Computed values

amorphous SiO2 with 4.1 F per nm², ligand transfer F* + GaCl3 → Cl* + GaFCl2, which hands Cl to a top Si atom (originally bonded to 3 O and 1 F), 1.45 nm² cell
functional: ωB97M-V//r²SCAN+rVV10
remark: r2SCAN+rVV10 missed its lab check on barriers; one patch of a glass that a learned potential made; the surface is metastable, as it has a lower form
intrinsic barrier from the adsorbed state: 1.28 eV
transition-state energy vs. reactants at infinite separation: 0.57 eV
E_a,rev (from the adsorbed products): 0.68 eV
overall activation barrier including product desorption (maximum energy increase from any state to a subsequent one): 1.62 eV